When FeK₂IO₆ (space group Fm3̄m) is calculated with r2SCAN+rVV10, the crystal density is 4.97 g/cm³, the ΔE vs. competing phases is 23 meV/atom and the cohesive energy (E_coh) is 3.81 eV atom⁻¹.
When beta-ZrNCl is calculated with r2SCAN+rVV10, the ΔEf is -2.2 eV atom⁻¹.
We ran DFT-PBE on Ta5Fe3Os2Sb5 (space group Imm2) and found that its ΔEf is -0.2 eV atom⁻¹.
When CoTiB (space group Pmma) is calculated with DFT-r2SCAN, the volume is 10 Å³/atom.
When Ti₆HCl₁₂ (space group R3̄) is calculated with r2SCAN+rVV10, the volume is 20 Å³/atom.
We ran DFT-r2SCAN on Zn3N2 (space group P6/mmm) and found that its magnetization M is 0.0 Bohr magnetons per atom.
When VTiF₆ (space group Fm3̄m) is calculated with r2SCANh, the magnetization M is 0.0 Bohr magnetons per atom.
When Lu₃H₂O₃F (space group P3m1) is calculated with r2SCAN+rVV10, the magnetization M is 0.0 Bohr magnetons per atom.
When SnPt₂Y₂ (space group P4/mbm) is calculated with DFT-r2SCAN, the crystal density is 10.39 g/cm³, the cohesive energy (E_coh) is 5.78 eV atom⁻¹ and the D(EF) is 0.44 per eV per atom.
We ran DFT-HSE06 on TiGe₂O₆ (space group P4₂/mnm) and found that its calculated Eg^dir is 3.27 eV.
We ran DFT-r2SCAN on BaCdSb2 (space group I4/mmm) and found that its ΔEf is -0.8 eV atom⁻¹.
We ran DFT-r2SCAN on Cu₃CsS₂ (space group P3̄m1) and found that its electronic contribution to the dielectric constant from r2SCAN is 5.01.
We ran DFT-r2SCAN on NiLaC₂ (space group Cc) and found that its ΔEf is -0.3 eV atom⁻¹.
We ran r2SCAN+rVV10 on Rb2SrV4O12 (space group P4/mmm) and found that its ΔEf is -2.7 eV atom⁻¹.
We ran DFT-HSE06 on TaHfSrTlO₆ (space group F4̄3m) and found that its calculated band gap is 2.8 eV.
We ran DFT-r2SCAN on RaAgF6 (space group P-1) and found that its maximum local magnetic moment is 0.38 Bohr magnetons, its saturation magnetization is 0.00 T and its ferromagnetic stabilization energy relative to the lowest competing magnetic order is -2 meV per magnetic atom.
We ran r2SCAN+rVV10 on RhRbOF₄ (space group C2/m) and found that its volume is 14 Å³/atom.
We ran DFT-PBE on Ta₃Zr₃Si₂B₂ (space group Pm) and found that its ΔEf is -0.7 eV atom⁻¹.
We ran DFT-r2SCAN on HfAc₃As₅ (space group P6₃/mcm) and found that its magnetization M is 0.0 Bohr magnetons per atom.
When AgCa₄PSe₂ (space group Cmmm) is calculated with DFT-HSE06, the calculated Eg^dir is 1.63 eV.
When NiRb₂F₄ (space group I4/mmm) (transition: Néel) is calculated with r2SCAN linear response, the θCW (linear response) is -262 K, the spin-wave bandwidth (linear response) is 71 meV and the spin-wave speed c from linear-response exchange parameters is 31.0 km/s.
When BeIr₂USi (space group P4/nmm) is calculated with DFT-r2SCAN, the volume is 16 Å³/atom.
When Ta₂Ti₅B₁₀N₂ (space group R3̄m) is calculated with DFT-r2SCAN, the crystal density is 7.23 g/cm³, the ΔE vs. competing phases is 47 meV/atom, the cohesive energy (E_coh) is 6.99 eV atom⁻¹ and the D(EF) is 0.28 per eV per atom.
We ran DFT-HSE06 on K₂CsSb (space group Fm3̄m) and found that its volume is 41 Å³/atom.
When FeCsTe₂ (space group I4̄m2) is calculated with DFT-r2SCAN, the maximum local magnetic moment is 3.45 Bohr magnetons and the saturation magnetization is 0.00 T.
We ran DFT-PBE on double perovskite TaScCa₂O₆ and found that its ΔEf is -3.2 eV atom⁻¹.
We ran r2SCAN+rVV10 on IrSnS (space group P2₁/c) and found that its ΔEf is -0.5 eV atom⁻¹.
We ran DFT-r2SCAN on In₃Zr₂ (space group P4/m) and found that its ΔEf is -0.4 eV atom⁻¹.
We ran DFT-PBEsol on LuNaO₂ (space group R3̄m) and found that its volume is 13 Å³/atom.
We ran r2SCAN+U on ULi₃O₄ (space group I4/mmm) and found that its B0 is 104 GPa.
When AuNa (space group Fd3̄m) is calculated with DFT-r2SCAN, the magnetization M is 0.0 Bohr magnetons per atom.
When NH4FeF4 (space group I-4c2) is calculated with DFT-r2SCAN, the crystal density is 2.75 g/cm³, the ΔE vs. competing phases is -11 meV/atom and the cohesive energy (E_coh) is 3.87 eV atom⁻¹.